crystal & space group & system & theory & result \\
\hline
Ni2GeSi & P21 & -0.8% biaxial strain in the (001) plane & DFT-PBEsol & electronic DOS in a window of about ±0.2 eV centered on the Fermi energy 0.369 states/eV per atom; elastic strain energy 0.711 meV per atom; direction-averaged in-plane stress σ$_{ip}$ (positive for tension) -1.147 GPa \\
WP & No. 187 & +3% equibiaxial strain in (0001), other strain components zero & DFT-PBE & electronic DOS in a window of about ±0.2 eV centered on the Fermi energy 0.448 states/eV per atom; avg. Fermi velocity v$_{F}$ 6.012 10⁵ m/s; elastic strain energy 38.44 meV per atom; direction-averaged in-plane stress σ$_{ip}$ (positive for tension) 13.04 GPa \\